Task: estimate the PBE+D3(BJ) result for W₃MoSe₄Te₄ (Cm) ((100) plane strained biaxially by +0.8%).
Answer: longest distance from Mo to its first shell of neighbours 2.707 Å and strain normal to the (100) plane -0.342 %

Task: estimate the LDA result for ScInAlN₃ (I4mm) (remark: doubtful: it includes the strain energy of another functional's geometry).
Answer: formation energy -1.36 eV per atom